{"formula": "C12H12S4", "sg": "P21/c, monoclinic", "case": "at 3 GPa", "xc": "MACE-MPA-0+D3(BJ) (machine-learned potential)", "remark": "without LO-TO splitting", "highest Γ-point phonon frequency [cm⁻¹]": 3027}
{"formula": "LaTaN2O", "sg": "Fmmm, orthorhombic", "case": "+0.5% biaxial strain in the (100) plane", "xc": "HSE06", "longest center-to-vertex distance in the O coordination polyhedron [Å]": 2.027, "out-of-plane strain ε⊥ for the (100) orientation [%]": -0.290}
{"formula": "CdBiAsO5", "sg": "P-1", "case": "+3% biaxial strain in the (001) plane", "xc": "PBEsol", "strain energy per atom [meV atom⁻¹]": 7.041, "mean in-plane stress (negative in compression) [GPa]": 2.679}
{"formula": "AgBi3O6", "sg": "P2/m, monoclinic", "case": "on the lattice of CuBi3O6", "xc": "optB88-vdW+U", "remark": "doubtful", "hole eff. mass (directional harmonic avg.) [m_e]": 3.142}
{"formula": "MnAg3Se4", "sg": "I-42m, tetragonal", "case": "spins ferromagnetic", "xc": "r²SCAN", "calculated band gap [eV]": 0.0}
{"formula": "Mn6ZnGeN2", "sg": "P4/mmm, tetragonal", "xc": "HSE06", "calculated band gap [eV]": 0.0}
{"formula": "Mg2Ge3ZnO6", "sg": "Pm, monoclinic", "xc": "TPSSh", "calculated direct band gap [eV]": 2.490, "median optical excitation energy [eV]": 7.031}
{"formula": "Sc6Zn6SnSi2", "sg": "C2/m", "xc": "r²SCAN", "unit cell dimension a [Å]": 7.691, "b lattice parameter [Å]": 13.14, "unit-cell edge length c [Å]": 5.299, "calculated density [g/cm^3]": 5.204, "mean nearest-neighbour (NN) spacing [Å]": 2.639, "angle β between the conventional lattice vectors a and c [°]": 94.01}